Simulation summary

According to harmonic transition-state theory on r2SCAN+rVV10//rev-vdW-DF2, the reaction Ru(EtCp)2* → Ru(EtCp)* + (EtCp)* on Ru(0001) precovered with 3.8 NH per nm² (1.59 nm² cell) (remark: the same calculation in rev-vdW-DF2 missed its lab check on clean surfaces' barriers; a lower path, on which other bonds change too, may exist; the path may rise further; only an estimate, as no saddle converged; may be too fast, as any rise to the separated fragments isn't counted) has a log10 k_fwd (s⁻¹) at 200 °C of -7.4, a log10 k_fwd (s⁻¹) at 300 °C of -3.7, a log10 k_fwd (s⁻¹) at 400 °C of -1.1 and a base-10 logarithm of the reaction probability per incident gas molecule at 300 °C, if not blocked by the layer of -9.7.